{"compound": "Ca₂Pd₂O₅", "space_group": "Pm", "method": "r²SCAN", "density [g/cm³]": 5.49, "energy above competing phases [meV/atom]": 54, "cohesive energy [eV/atom]": 4.72}